HSE06 run on orthorhombic TiSnS4 in Imma, orthorhombic, (110) surface plane, film thickness 5.0 Å finished: electron affinity χ = 4.80 eV
PET-OMAD-S (machine-learned potential) run on HfTiAg2 in P4mm finished: lowest Γ-point phonon frequency excluding acoustic modes (imaginary reported as negative) = 120.1 cm⁻¹
HSE06 run on HfPd3, (0001) slab, t ≈ 12 Å, outermost Pd atoms replaced with Ni finished: computed Eg = 0.00 eV
SG4 run on monoclinic ZrSn2SSe5 in Cm, monoclinic, neutral missing Sn atom (v_Sn) (next to 6 Se), 27 atoms per supercell, pure elements as reference (remark: doubtful: it includes the strain energy of another functional's geometry) finished: formation energy E_f = 2.82 eV
HSE06 run on BiAsS3 in Pnma (remark: doubtful: it includes the strain energy of another functional's geometry) finished: ΔEf = -0.15 eV per atom
r2SCAN+SOC run on cubic Mg7Sc in Fm-3m, cubic, Hf dopant on a Sc site (Hf_Sc), 1-in-8 replacement (remark: doubtful: it includes the strain energy of another functional's geometry) finished: substitution energy = 0.72 eV
HSE06 run on CaRuO3, (001) film, about 8 Å thick, with Se for the outermost O finished: magnetic moment per atom = 0.27 μB/atom
r2SCAN+SOC run on hexagonal Zr3O in P6322, hexagonal, Sc dopant on a Zr site (Sc_Zr), 1-in-18 replacement finished: average DOS within approximately ±0.4 eV of the Fermi level = 0.639 states/eV per atom
PBEsol run on orthorhombic Sr3CaPd4Ag4 in Pmm2, orthorhombic finished: average DOS within approximately ±0.4 eV of the Fermi level = 0.333 states/eV per atom, GH = 32.11 GPa, polycrystalline Young's modulus (Hill) = 84.82 GPa, highest Gamma-point phonon wavenumber of the calculated cell = 213.1 cm⁻¹, excess enthalpy over a mechanical mixture of Imma CaPdAg and Imma SrPdAg = 1.613 meV per atom, Poisson's ratio from the Hill-averaged bulk and shear moduli = 0.321
PBEsol run on YAuSi in P-6m2 (remark: doubtful: it relaxed to a cell whose proportions differ from the given one's by over 8%) finished: elastic modulus C13 = 86.14 GPa, elastic modulus C33 = 72.44 GPa, elastic modulus C44 = 62.91 GPa, Poisson's ratio from the Hill-averaged bulk and shear moduli = 0.286, longitudinal sound velocity vl (polycrystalline) = 4.229 km/s, transverse elastic wave velocity in the polycrystal = 2.316 km/s
MS-PBEl run on Al2SiSe in I-42d, (110) surface, 8.0 Å film finished: ionization potential (IP) = 5.19 eV
HSE06 run on hexagonal LuAuIn in P-62m, hexagonal, (10-10) surface plane, film thickness 13.3 Å finished: computed Eg = 0.00 eV
PBEsol run on tetragonal BaCa2Mg in P4/mmm, tetragonal finished: computed Eg = 0.00 eV
MACE-MPA-0 (machine-learned potential) run on trigonal Pb2CdSe2Te in P-3m1, trigonal finished: incompressibility = 46 GPa
r²SCAN run on hexagonal Mn2Ge in P63/mmc, hexagonal, As dopant on a Mn site (As_Mn) (11-fold site), 1-in-24 replacement finished: average DOS within approximately ±0.4 eV of the Fermi level = 0.551 states/eV per atom, spin polarisation in the vicinity of the Fermi level = -26.94 %, largest local spin magnetic moment μ_spin = 3.562 μB
r2SCAN+D3(BJ) run on tetragonal TiGeO4 in I41md, tetragonal, neutral missing Ti atom (v_Ti), 48 atoms per supercell, pure elements as reference finished: formation energy E_f = 16.57 eV